Computed values

Crystal; Symmetry; Theory; Result
Ag2SnSe3; Cmc21; r2SCAN+rVV10; "density of states effective mass for electrons 0.050 m_0; 300 K effective density of conduction-band states NC 2.8e+17 cm⁻³; energy distance from the lowest conduction band to the next 1.05 eV; hole effective mass 1.2 m_0; mh* (DOS) 2.8 m_0; effective DOS Nv (T = 300 K) 1.2e+20 cm⁻³"
RbMgCl3; P63/mmc; r2SCAN+rVV10; "density of states effective mass for electrons 0.38 m_0; 300 K effective density of conduction-band states NC 5.8e+18 cm⁻³; energy distance from the lowest conduction band to the next 0.26 eV; hole effective mass 1.9 m_0; mh* (DOS) 1.7 m_0; effective DOS Nv (T = 300 K) 5.7e+19 cm⁻³"
tetragonal rubidium barium iridium oxide (RbBa2IrO4); I4/mmm, no. 139; r²SCAN; "density of states effective mass for electrons 9.1 m_0; 300 K effective density of conduction-band states NC 6.8e+20 cm⁻³; energy separation to the next conduction band of the same spin 0.04 eV; hole effective mass 5.7 m_0; mh* (DOS) 4.3 m_0; effective DOS Nv (T = 300 K) 2.3e+20 cm⁻³"
orthorhombic BeN6O14; Fdd2, no. 43; r2SCAN+rVV10; "density of states effective mass for electrons 18 m_0; 300 K effective density of conduction-band states NC 2e+21 cm⁻³; energy distance from the lowest conduction band to the next 0.00 eV; mh* (DOS) 30 m_0; effective DOS Nv (T = 300 K) 4.2e+21 cm⁻³; energy separation ΔE to the next valence band 0.00 eV"